DFT results

| Compound | Space group | System | Method | Remark | Effective mode energy in charge state +1, one-dimensional +1/0 configuration coordinate [meV] | Structural relaxation energy of the q = 0 state from the atomic positions of the q = +1 state [eV] | Huang–Rhys factor on the q = 0 potential energy surface, starting from the q = +1 structure | Effective mode energy in charge state 0, one-dimensional +1/0 configuration coordinate [meV] | Spectral width of the emission at T = 0 K (e⁻ capture, initial q = +1) [eV] |
|---|---|---|---|---|---|---|---|---|---|
| monoclinic hafnium dioxide | P2_1/c | point defect La_Hf, total magnetization (μB): 2 for q = +1, 1 for q = 0 | hybrid DFT (HSE06) | the same atoms are lower as another defect; such values missed their lab check | 30 | 1.48 | 41 | 32 | 0.63 |